Computed values

NbNi (P4/mmm) was studied in LDA (remark: without LO-TO splitting), where its highest Γ-point phonon frequency equals 246 cm^-1.
Within PET-OMAD-S (machine-learned potential), SnGe2STe2 (P3m1) is found to have a lowest ω_opt(Γ) (< 0 if imaginary) of 57.54 cm^-1, a lattice thermal conductivity at 300 K, averaged over x, y and z of 1.516 W/(m·K), a κph(300 K) perpendicular to the c axis of 1.589 W/(m·K), a lattice thermal conductivity in the c direction at 300 K of 1.371 W/(m·K) and an average κL at 300 K (isotopically pure) of 1.526 W/(m·K).